Simulation summary

EuNi₂As₂ (I4/mmm)
functional: r2SCAN
high-frequency edge of the phonon DOS: 239 cm⁻¹
first moment of the normalized phonon density of states: 146 cm⁻¹
Debye temperature from the mean lattice vibrational frequency: 280 K
largest gap in the phonon spectrum: 0 cm⁻¹
ZPVE: 27.2 meV atom⁻¹
specific heat at constant volume at 298 K: 0.283 kJ/(kg K)

Hf (P6/mmm)
functional: r2SCAN
high-frequency edge of the phonon DOS: 165 cm⁻¹
first moment of the normalized phonon density of states: 107 cm⁻¹
Debye temperature from the mean lattice vibrational frequency: 205 K
largest gap in the phonon spectrum: 0 cm⁻¹
ZPVE: 19.8 meV atom⁻¹
specific heat at constant volume at 298 K: 0.136 kJ/(kg K)
observed: Hf (phase not stated): Debye temperature 252 K (mostly from low-temperature calorimetry)

Ag2SiP2 (I-42d)
functional: r2SCAN
high-frequency edge of the phonon DOS: 527 cm⁻¹
highest long-wavelength LO phonon frequency ωLO: 527 cm⁻¹
first moment of the normalized phonon density of states: 220 cm⁻¹
Debye temperature from the mean lattice vibrational frequency: 421 K
largest gap in the phonon spectrum: 35 cm⁻¹
ZPVE: 40.9 meV atom⁻¹

Ca₂AuBi (Fm3̄m)
functional: r²SCAN+rVV10
remark: may be too low, without LO-TO splitting
high-frequency edge of the phonon DOS: 225 cm⁻¹

ZnFeP₂O₇ (P1̄)
functional: r²SCAN+U
high-frequency edge of the phonon DOS: 1229 cm⁻¹
highest long-wavelength LO phonon frequency ωLO: 1229 cm⁻¹
first moment of the normalized phonon density of states: 482 cm⁻¹
Debye temperature from the mean lattice vibrational frequency: 924 K
largest gap in the phonon spectrum: 203 cm⁻¹
ZPVE: 89.6 meV atom⁻¹

YGe₃ (Cmcm)
functional: r2SCAN
high-frequency edge of the phonon DOS: 253 cm⁻¹
first moment of the normalized phonon density of states: 143 cm⁻¹
Debye temperature from the mean lattice vibrational frequency: 274 K
largest gap in the phonon spectrum: 0 cm⁻¹
ZPVE: 26.6 meV atom⁻¹
specific heat at constant volume at 298 K: 0.311 kJ/(kg K)

MnTaO₄ (C2/m)
functional: r²SCAN+U
high-frequency edge of the phonon DOS: 1007 cm⁻¹
highest long-wavelength LO phonon frequency ωLO: 996 cm⁻¹
first moment of the normalized phonon density of states: 375 cm⁻¹
Debye temperature from the mean lattice vibrational frequency: 720 K
largest gap in the phonon spectrum: 25 cm⁻¹
ZPVE: 69.8 meV atom⁻¹

Mg₆MnS₈ (Fm3̄m)
functional: r2SCAN
high-frequency edge of the phonon DOS: 386 cm⁻¹
first moment of the normalized phonon density of states: 234 cm⁻¹
Debye temperature from the mean lattice vibrational frequency: 448 K
largest gap in the phonon spectrum: 0 cm⁻¹
ZPVE: 43.4 meV atom⁻¹
specific heat at constant volume at 298 K: 0.732 kJ/(kg K)